First-principles data

MgPb2Se3 (P-3m1) (-1.2% biaxial strain in the (0001) plane) was studied in PET-OMat-S (machine-learned potential), where its Tr(κ_L)/3 at 300 K equals 0.943 W/(m K), its lattice thermal conductivity perpendicular to the c axis at 300 K equals 0.905 W/(m K), its phonon thermal conductivity along the c-axis at 300 K equals 1.020 W/(m K) and its directionally averaged lattice thermal conductivity at 300 K without isotope scattering equals 0.946 W/(m K).
CsKCdO2 (C2/m, monoclinic) was studied in PBEsol, where its bulk elastic modulus equals 35 GPa.